{"compound": "Cd4BeSe5", "space_group": "I-4", "system": "Li on Be's site, in the growth that favours it most", "method": "r²SCAN+rVV10 with HSE06 band edges", "formation energy with Fermi level in mid gap [eV]": 0.36}
{"compound": "cubic ZnRh2Se4", "space_group": "Fd-3m", "system": "antisite Se on the Zn sublattice (SeZn), at the defect's most favorable μ limit", "method": "r²SCAN with HSE06 band edges", "remark": "further charges may be stable", "formation energy with Fermi level in mid gap [eV]": 1.59}
{"compound": "rhombohedral ZnInGaO4", "space_group": "R3m", "system": "H in an interstitial position (H(i)), at the defect's most favorable μ limit", "method": "r²SCAN with HSE06 band edges", "formation energy with Fermi level in mid gap [eV]": -0.03}
{"compound": "orthorhombic ordered Sr0.25Ca0.75Te", "space_group": "Cmmm", "system": "La on the Ca site (LaCa), defect at 4f (0.25, 0.25, 0.5), synthesis conditions under which it forms most readily", "method": "r²SCAN+rVV10 with HSE06 band edges", "formation energy with Fermi level in mid gap [eV]": -0.49}
{"compound": "monoclinic LaAg3P2S8", "space_group": "C2/c", "system": "H in an interstitial position (H(i)), at the defect's most favorable μ limit", "method": "r²SCAN with HSE06 band edges", "formation energy with Fermi level in mid gap [eV]": 1.64}
{"compound": "monoclinic ordered BeSiAs1.5P0.5", "space_group": "C2", "system": "Nb on the Si site (NbSi), at the defect's most favorable μ limit", "method": "r²SCAN with HSE06 band edges", "formation energy with Fermi level in mid gap [eV]": 2.56}
{"compound": "orthorhombic BaGaF5", "space_group": "P212121", "system": "Zn on the Ga site (ZnGa), at the defect's most favorable μ limit", "method": "r²SCAN with HSE06 band edges", "remark": "further charges may be stable; Its formation energy is below zero at every Fermi level, so either the crystal takes up this defect in bulk, or a competing phase that would limit it isn't listed", "formation energy with Fermi level in mid gap [eV]": -0.86}
{"compound": "yavapaiite-type BaSn(PO4)2", "system": "H in an interstitial position (H(i)), at the defect's most favorable μ limit", "method": "r²SCAN with HSE06 band edges", "formation energy with Fermi level in mid gap [eV]": 0.83}
{"compound": "PdGeSeS2", "space_group": "C2/m", "system": "Pd on Ge's site, in the growth that favours it most", "method": "r²SCAN+rVV10 with HSE06 band edges", "formation energy with Fermi level in mid gap [eV]": 2.26}
{"compound": "monoclinic RuAsSe", "space_group": "P21", "system": "Br on the Se site (BrSe), 2a site (0.35, 0.88, 0.88), most favorable growth conditions for the defect", "method": "r²SCAN with HSE06 band edges", "remark": "further charges may be stable", "formation energy with Fermi level in mid gap [eV]": 1.31}
{"compound": "rhombohedral AgBS2", "space_group": "R3c", "system": "Si on the B site (SiB), at the defect's most favorable μ limit", "method": "r²SCAN with HSE06 band edges", "formation energy with Fermi level in mid gap [eV]": 1.38}
{"compound": "rhombohedral ZrS2", "space_group": "R-3m", "system": "S self-interstitial (S(i)), at the defect's most favorable μ limit", "method": "r²SCAN+rVV10 with HSE06 band edges", "remark": "further charges may be stable", "formation energy with Fermi level in mid gap [eV]": 1.27}
{"compound": "Te2SeO7", "space_group": "Pmn21", "system": "Mn on Te's site, in equilibrium with the phases into which the crystal would decompose", "method": "r²SCAN+rVV10 with HSE06 band edges", "remark": "further charges may be stable", "formation energy with Fermi level in mid gap [eV]": 1.21}
{"compound": "β-Cs2I4O11", "system": "Ba on the Cs site (BaCs), Wyckoff position 4e at (0.12, 0.25, 0.06), chemical potentials fixed by the host's decomposition products", "method": "r²SCAN with HSE06 band edges", "formation energy with Fermi level in mid gap [eV]": 1.55}
{"compound": "orthorhombic Ga2S3", "space_group": "Imm2", "system": "F on the S site (FS), 2a site (0, 0, 0.24), most favorable growth conditions for the defect", "method": "r²SCAN with HSE06 band edges", "formation energy with Fermi level in mid gap [eV]": 0.86}
{"compound": "KTbS2", "space_group": "R-3m", "system": "Tb vacancy, in the growth that favours it most", "method": "r²SCAN+rVV10 with HSE06 band edges", "remark": "further charges may be stable", "formation energy with Fermi level in mid gap [eV]": 2.61}
{"compound": "ferroelectric orthorhombic ZrO2", "system": "S on the O site (SO), 4a site (0.13, 0.43, 0.36), most favorable growth conditions for the defect", "method": "r²SCAN with HSE06 band edges", "formation energy with Fermi level in mid gap [eV]": 2.21}
{"compound": "rhombohedral HgGa4As4Se", "space_group": "R3m", "system": "N on the Se site (NSe), at the defect's most favorable μ limit", "method": "r²SCAN+rVV10 with HSE06 band edges", "formation energy with Fermi level in mid gap [eV]": 2.61}
{"compound": "hexagonal BaGa(BO3)F2", "space_group": "P63/m", "system": "F-site vacancy (VF), at the defect's most favorable μ limit", "method": "r²SCAN with HSE06 band edges", "formation energy with Fermi level in mid gap [eV]": 0.04}
{"compound": "orthorhombic W2O3(PO4)2", "space_group": "Pnma", "system": "Cl on the O site (ClO), growth environment most conducive to this defect, lattice site 4c (0.49, 0.25, 0.11)", "method": "r²SCAN with HSE06 band edges", "remark": "further charges may be stable", "formation energy with Fermi level in mid gap [eV]": -0.88}
{"compound": "rhombohedral BaHf(BO3)2", "space_group": "R-3c", "system": "Si on the B site (SiB), at the defect's most favorable μ limit", "method": "r²SCAN with HSE06 band edges", "formation energy with Fermi level in mid gap [eV]": 1.63}
{"compound": "MgGeTe2", "space_group": "R-3m", "system": "As on Ge's site, in the growth that favours it most", "method": "r²SCAN+rVV10 with HSE06 band edges", "formation energy with Fermi level in mid gap [eV]": 0.70}
{"compound": "stannite-type CuZn2InS4", "system": "Al on the Zn site (AlZn), at the defect's most favorable μ limit", "method": "r²SCAN with HSE06 band edges", "formation energy with Fermi level in mid gap [eV]": 0.15}
{"compound": "tetragonal CuHg2AlSe4", "space_group": "I-4", "system": "Cu-site vacancy (VCu), at the defect's most favorable μ limit", "method": "r²SCAN+rVV10 with HSE06 band edges", "formation energy with Fermi level in mid gap [eV]": 0.23}